Computed values

We ran r2SCAN+rVV10 on the band of the Ta-N stretch of N bonded to two C and Ta (2 modes per cell) at the reacting site after the step Ta(NMe2)5 → Ta(NMe2)4* + NMe2* on Ru(0001) (clean) (in-plane cell area of 1.0 nm²) (remark: the product may have lower forms) and found that its d_avg of the bonds involved in the stretching mode is 2.083 angstrom, its interatomic force constant along the bond axis, from the Cartesian Hessian is 11.1 eV/Å² and its share of the assigned vibration in the band is 25 %.
We ran r2SCAN+rVV10 on the band of the symmetric C-H stretch of CH3 bonded to C (one mode per cell) at the reacting site after the step Hf-O-H* + ZnEt2 → Hf-O-ZnEt* + C2H6 (earlier: HfCl4 binds at O-H and loses Cl as HCl, then H2O replaces the grafted group's Cl with OH, releasing HCl (three times)) on α-cristobalite SiO2(101) with 4.9 single silanols per nm² (1.6 nm² cell) (remark: the product may have lower forms) and found that its d_avg of the bonds involved in the stretching mode is 1.097 angstrom and its interatomic force constant along the bond axis, from the Cartesian Hessian is 28.6 eV/Å².
We ran DFT (PBEsol) on the band of the Si-N stretch of NH2 bonded to Si (mixed with the motion of the slab's own bonds; 5 modes per cell) at the reacting site before the step Mo(CO)6 → Mo(CO)5* + CO on NH₂/NH-terminated β-Si₃N₄(0001) (6.0 NH₂ nm⁻², 6.0 NH nm⁻²) (in-plane cell area of 1.5 nm²) and found that its d_avg of the bonds involved in the stretching mode is 1.732 angstrom.
When the band of the symmetric Mo-F stretch of F bonded to Mo (one mode per cell) at the reacting site after the step O-MoF5* + H2O → O-MoF4(OH)* + HF (earlier: MoF6 binds at O-H and loses F as HF) on hydroxylated α-Al₂O₃(0001) surface with 15.3 bridging OH groups per nm² (in-plane cell area of 1.4 nm²) is calculated with rev-vdW-DF2 (remark: the product may have lower forms), the d_avg of the bonds involved in the stretching mode is 1.907 angstrom.
When the band of the Ga-O stretch of O bonded to Ga and Si (mixed with the Si-O stretch of O bonded to Ga and Si; 2 modes per cell) at the reacting site after the step O-H* + O-SiH2(NHtBu)* → (O)2SiH2* + tBuNH2 (earlier: SiH2(NHtBu)2 binds at O-H and loses NHtBu as tBuNH2) on amorphous InGaZnO4 with 6.9 OH per nm² (1.2 nm² cell) is calculated with rev-vdW-DF2 (remark: one small patch, and a learned potential made the glass; the product may have lower forms), the d_avg of the bonds involved in the stretching mode is 1.811 angstrom.
We ran r2SCAN+rVV10 on the band of the antisymmetric C-H stretch of CH2 bonded to C and three Mo (one mode per cell) at the reacting site before the step Et* → CH2=CH2* + H* (earlier: Et is adsorbed alone) on bare Mo(110) (1.1 nm² cell) and found that its d_avg of the bonds involved in the stretching mode is 1.126 angstrom and its interatomic force constant along the bond axis, from the Cartesian Hessian is 22.2 eV/Å².
We ran r2SCAN+rVV10 on the band of the Ge-Si stretch of SiH2 bonded to Cl and Ge (one mode per cell) at the reacting site before the step SiH2Cl* → SiH* + HCl(g) (at two bonded surface atoms (Ge-SiH2Cl and Ge-H)) on otherwise hydrogen-terminated Si(110) surface (in-plane cell area of 1.3 nm²) and found that its d_avg of the bonds involved in the stretching mode is 2.390 angstrom and its interatomic force constant along the bond axis, from the Cartesian Hessian is 8.1 eV/Å².
We ran r2SCAN+rVV10 on the band of the antisymmetric Si-C stretch of CH3 bonded to Si (mixed with the rock of CH3 bonded to Si; 2 modes per cell) at the reacting site after the step Ge-H* + SiMe3(NMe2) → Ge-SiMe3* + HNMe2 on Ge(111):H with one H on every atop site (in-plane cell area of 1.2 nm²) (remark: the product may have lower forms) and found that its d_avg of the bonds involved in the stretching mode is 1.869 angstrom, its interatomic force constant along the bond axis, from the Cartesian Hessian is 14.4 eV/Å² and its share of the assigned vibration in the band is 48 %.
When the band of the Mo-O stretch of O bonded to two Co and Mo (one mode per cell) at the reacting site after the step MoO2Cl2 → MoO2Cl* + Cl* on bare Co(0001) (0.8 nm² cell) is calculated with DFT (PBEsol) (remark: the product may have lower forms), the d_avg of the bonds involved in the stretching mode is 1.847 angstrom.
When the band of the symmetric Rh-N stretch of N bonded to two C and two Rh (mixed with the motion of the slab's own bonds; one mode per cell) at the reacting site before the step NMe2* + H* → HNMe2 (earlier: HNMe2 dissociates at a bond to H) on bare Rh(111) (1.0 nm² cell) is calculated with rev-vdW-DF2, the d_avg of the bonds involved in the stretching mode is 2.091 angstrom.
We ran r2SCAN+rVV10 on the band of the antisymmetric Si-F stretch of F bonded to Si (the higher in wavenumber of 2 such; one mode per cell) at the reacting site before the step F* + SiF3* → SiF4 (earlier: SiF4 dissociates at its bond to F) on Ir(111) (clean) (in-plane cell area of 1.0 nm²) and found that its d_avg of the bonds involved in the stretching mode is 1.584 angstrom and its interatomic force constant along the bond axis, from the Cartesian Hessian is 30.6 eV/Å².
When the band of the antisymmetric Hf-O stretch of O bonded to two Hf (mixed with the bend of OH bonded to two Hf; one mode per cell) at the reacting site after the step O-H* + HfCp2Cl2 → O-Hf(C5H5)2Cl* + HCl on hydroxylated monoclinic HfO2(-111), with 2.3 terminal OH and 2.3 bridging OH per nm² (1.3 nm² cell) is calculated with rev-vdW-DF2 (remark: the product may have lower forms), the d_avg of the bonds involved in the stretching mode is 1.970 angstrom.
When the band of the antisymmetric Ru-C stretch of CH bonded to two C and Ru (mixed with the skeletal bend at CH bonded to two C and Ru; 2 modes per cell) at the reacting site after the step RuCp2 → Ru(C5H5)* + C5H5* on Al(111) (clean) (in-plane cell area of 1.1 nm²) is calculated with DFT (PBEsol) (remark: the product may have lower forms), the d_avg of the bonds involved in the stretching mode is 2.231 angstrom.
We ran rev-vdW-DF2 on the band of the Al-N stretch of NH bonded to Al and Mo (mixed with the Mo-N stretch of NH bonded to Al and Mo; one mode per cell) at the reacting site after the step N-H* + MoO2Cl2 → N-MoO2Cl* + HCl on AlN(101̄0) with 1 ML NH₂ atop surface Al and 1 ML H atop surface N (one per site) (in-plane cell area of 0.9 nm²) (remark: the product may have lower forms) and found that its d_avg of the bonds involved in the stretching mode is 1.856 angstrom.
When the band of the antisymmetric W-O stretch of O bonded to Mo and two W (one mode per cell) at the reacting site before the step MoO2Cl* → MoO2* + Cl* (earlier: MoO2Cl2 dissociates at its bond to Cl) on W(110) (clean) (in-plane cell area of 1.1 nm²) is calculated with DFT (PBEsol) (remark: other bonds also changed, which the equation doesn't show), the d_avg of the bonds involved in the stretching mode is 2.144 angstrom.